[r²SCAN] zirconium niobium carbide (ZrNb2C2) (space group Immm), (010) facet: specific surface energy = 2.15 J/m^2
[r²SCAN] vanadium rhodium arsenide (VRhAs) (space group Pnma): bulk modulus K = 170 GPa
[r²SCAN] titanium silicide (Ti2Si3) (space group Fmmm): elongation of the equilibrium morphology = 1.15, flatness of the equilibrium crystal habit = 1.11, Wulff area fraction of the main facet family = 37 %, Wulff-averaged surface energy = 1.483 J/m^2, formation energy E_f of 5 nm NPs = -0.377 eV atom⁻¹, equilibrium morphology sphericity = 0.95
[r²SCAN] LuMoO4 (space group C2/c): bulk modulus K = 174 GPa